Simulation summary

| Compound | Space group | Case | Theory | Remark | Highest zone-center phonon frequency [cm⁻¹] |
|---|---|---|---|---|---|
| ordered SnS0.25Te0.75 | No. 6 | - | SevenNet-l3i5 (machine-learned potential) | without LO-TO splitting | 185 |
| Zn3In2Si3N8 | No. 6 | - | PET-OMAD-S (machine-learned potential) | without LO-TO splitting | 902 |
| CaGaGeH | No. 156 | +2% biaxial strain in the (0001) plane | PBEsol | without LO-TO splitting | 1180 |
| Ti3P2S3 | No. 189 | - | PET-OMAD-S (machine-learned potential) | without LO-TO splitting | 428 |
| KIn2Ga | F-43m | - | PET-MAD-S 1.6 (machine-learned potential) | without LO-TO splitting | 172 |
| beta-tellurium trioxide | - | +3.38% shear strain between [0001] and [11-20] | MACE-MPA-0+D3(BJ) (machine-learned potential) | without LO-TO splitting | 772 |
| arsenic triselenide | - | freestanding sheet | PBEsol | without LO-TO splitting | 263 |
| Be7HgSe6Te2 | Amm2 | - | PET-OMAD-S (machine-learned potential) | without LO-TO splitting | 563 |